| Crystal | Symmetry | Case | Functional | Result |
|---|---|---|---|---|
| hexagonal Ga3Ta5 | P63/mcm, No. 193 | (11-22)-oriented surface | DFT (r2SCAN) | surface energy 2.12 J/m² |
| cubic AcIn3 | Pm-3m, No. 221 | - | r2SCAN+rVV10 | formation energy -0.50 eV per atom |
| hexagonal Li3Pt6Rb | P-62m, No. 189 | - | DFT (PBE) | net magnetic moment 0.00 μB per atom |
| tetragonal CrO5Zr | P4/n, No. 85 | (100)-oriented surface, non-spin-polarized | r2SCAN+rVV10 | surface energy 0.65 J/m² |
| calcite-type GaBO3 | R-3c | - | DFT (r2SCAN) | bulk modulus 215 GPa |
| Pt3In/Re/Ir(111) at +1.2% strain, 150 °C | - | - | RPBE | d-band centre -2.71 eV; lowest exchange energy with the second layer 1.63 eV; CO adsorption energy -0.703 eV |
| orthorhombic IrPtSi3 | Pnma, No. 62 | (111)-oriented surface | DFT (r2SCAN) | surface energy 1.50 J/m² |
| Ge: germanium with 2 N and 1 Si added, in charge state +2, structure 513b1f | - | - | DFT (r2SCAN) | energy from the start -3.99 eV |